PBEsol on r2SCAN geometries gives dissolved Fe in RhAl in Pm-3m (rich limits set by the pure elements or spontaneous vacancies, ignoring other compounds) (remark: the same calculation in r2SCAN missed its lab check) an equilibrium activation energy of diffusion by Al vacancies, from its most stable site (Rh-rich) of 2.75 eV and an equilibrium activation energy of diffusion by Al vacancies, from its most stable site (Al-rich) of 7.20 eV.

PBEsol on r2SCAN geometries gives dissolved Bi in ScAl in No. 221 (Δμi ≤ 0 and vacancy E_f ≥ 0 as the only bounds on the rich limits, no limits from other compounds) (remark: the same calculation in r2SCAN missed its lab check; this route is in doubt) an equilibrium activation energy of diffusion by Al vacancies, from its most stable site (Sc-rich) of 2.77 eV and an equilibrium activation energy of diffusion by Al vacancies, from its most stable site (Al-rich) of 3.70 eV.